At the r2SCAN+rVV10 level, a Si atom (bonded to 2 H and 2 I, and to 2 O of the surface) of intact adsorbed SiH2I2 on hydroxylated monoclinic ZrO2(-111), with 4.5 bridging OH per nm² (coverage 0.75 per nm²) (remark: at best metastable, as a reacted form is lower; a bond of the surface opens) shows a shortest bond length Si-H of 1.51 Å, a longest bond length Si-H of 1.56 Å, a shortest bond length Si-I of 2.60 Å, a longest bond length Si-I of 2.80 Å, a shortest bond length Si-O (to the surface) of 1.78 Å and a longest bond length Si-O (to the surface) of 1.79 Å.
According to r2SCAN+rVV10, a Si atom (in H4Si2; bonded to 2 H and Si, and to O of the surface; one of 2 alike) of reacted Si2H6 (split into H4Si2 (on O and Zn) and 2 × H (on Zn)) on clean wurtzite ZnO(10-10) (surface coverage 0.75 nm⁻²) (remark: other products may be lower) has a shortest bond length Si-H of 1.48 Å, a longest bond length Si-H of 1.54 Å, a bond length Si-Si of 2.38 Å, a bond length Si-O (to the surface) of 1.66 Å and a height above the adsorbate-free surface's top heavy atom of 1.5 Å.